First-principles data

At the optB88-vdW//rev-vdW-DF2 level, RuO4 adsorbed on Ru/Si-terminated CsCl-type RuSi(110) precovered with 7.2 CH3 per nm² (0.97 nm² cell) (remark: the same calculation in rev-vdW-DF2 missed its lab check on clean surfaces; the surface itself rearranges; an adsorbed state may be short-lived) shows an adsorption energy (negative if bound) of -4.58 eV and a change in adsorption energy from the clean surface (positive if weaker) of 0.68 eV.
At the r²SCAN-D4/SMD//B3LYP-D4 level, the acid hydrolysis of the Si-O bond in SiH3-OH by aqueous H3O⁺ (3 extra explicit H2O, [etchant] = 1 M, associative pathway) (remark: this method missed its lab check; probably too high, as the hydronium must stay beside the bond) shows a Gibbs energy of the reactant complex relative to the separated reactants (25 °C) of 23.4 kJ/mol, a Gibbs energy of the intermediate relative to the separated reactants (adduct, 25 °C) of 47.8 kJ/mol and a Gibbs energy of the product complex relative to the separated reactants (25 °C) of 23.9 kJ/mol.
At the PBEsol level, N diffusion along the Σ7 (321)[-111] symmetric tilt grain boundary in fcc Ir (remark: the same calculation in r2SCAN missed its lab check) shows an activation energy including any defect formation (along [-111]) of 0.90 eV, an activation energy including any defect formation (along [1-45]) of 1.14 eV, an activation energy in the easiest direction minus the bulk's of -1.21 eV and an activation energy in the easiest direction minus the bulk's, plus the segregation energy of -2.47 eV.
According to ωB97M-V without VV10//ωB97X-D3(BJ), gaseous Hf(SiCl3)(NMe2)3 (name: tris(dimethylamido)(trichlorosilyl)hafnium) has a dipole moment of 5.94 D.